Task: estimate the HSE06 on r2SCAN geometries result for an O atom (bonded to 2 In and 2 Ga; to 2 In and 1 Ga without the defect; 2.73 Å from the defect) at interstitial H (charge -1; as H on metal; nearest metals Ga at 1.8 Å, In at 2.1 Å, In at 2.3 Å, In at 3.0 Å and Ga at 3.3 Å) in amorphous In-Ga-O with In:Ga = 1:1 (remark: such values missed their lab check; a learned potential made the glass; usually not the lowest form at this charge).
Answer: ¹⁷O quadrupole coupling constant (C_Q) 4.82 MHz

Task: estimate the LAK on r2SCAN geometries result for a Zn atom (neighbours O at 1.93, 1.93 and 2.00 Å; H at 1.75 Å; nearest metal Ga at 2.85 Å; 1.75 Å from the defect) at an O vacancy holding one H (charge 0; as H on metal; the missing O was bonded to 3 In; nearest metals In at 1.8 Å, In at 2.0 Å, In at 2.2 Å, Zn at 3.1 Å and Zn at 3.3 Å) in low-density non-crystalline InGaZnO4 (mass density 4.75 g/cm³) (remark: not checked against measurements; a learned potential made the glass; it may ionize in a larger cell; the isotropic part lacks core polarization; this form is never the stable one in HSE06).
Answer: Fermi contact term a_iso for ⁶⁷Zn 55.8 MHz, smallest-magnitude principal value of the ⁶⁷Zn hyperfine tensor 51.3 MHz, intermediate-magnitude ⁶⁷Zn A-tensor principal component 51.5 MHz and ⁶⁷Zn hyperfine coupling A_zz (largest-magnitude principal value) 64.6 MHz

Task: estimate the r2SCAN+rVV10 result for a surface N atom (bonded to 2 H and Si, and to Si of the adsorbate; donating an H bond to N; 0.1 Å below the adsorbate-free surface's top heavy atom) beside intact adsorbed Si2Cl6 on Si(100)-(2×1) with every dimer capped by one NH2 and one H, the NH2 groups aligned on one side of the row (surface coverage 0.85 nm⁻²).
Answer: shortest N–H bond 1.02 angstrom, N-H bond length (max) 1.03 angstrom, d_N-Si 1.87 angstrom, length of the N-Si bond to the adsorbed species 1.95 angstrom and d(H···N) of the donated H-bond 2.23 angstrom

Q: What does RPBE//r2SCAN+rVV10 give for the reaction Ni* + 2 F* + 2 HNMe2(g) → Ni vacancy + Ni(NMe2)2(g) + 2 HF(g) at a top Ni atom (originally bonded to 5 F) on NiF2(110) (1.20 nm² cell) (remark: r2SCAN+rVV10 missed its lab check on which materials etch; its electronic state is in doubt)?
A: The total reaction energy per atom removed is 2.98 eV.